thermal ALD of Ni on Ni(111) from Ni(CH2CHCH2)2, then CH3CH2I, then H2, doses: 10 Pa for 2 s then 100 Pa for 10 s then 100 Pa for 10 s, with 5 s purges
functional: a mean-field microkinetic model on rev-vdW-DF2 (worse than guessing on published processes)
remark: this model missed its lab check; the model has no sink for the precursor's carbon, so any that stays limits growth; by-products leave only because the model's crowding weakens their binding; self-limited growth
net growth per cycle of nickel at a deposition temperature of 200 °C: 1.9 atoms/nm²